Task: estimate the PET-MAD-S 1.6 (machine-learned potential) result for Hf5TiC6 (C2/m, monoclinic).
Answer: lowest optical phonon at the zone centre (negative if imaginary) 108.5 cm⁻¹

Q: What does PBE+D3(BJ) give for Sn2ZnO3 (P21/m)?
A: The lowest optical phonon at the zone centre (negative if imaginary) is 40.93 cm⁻¹.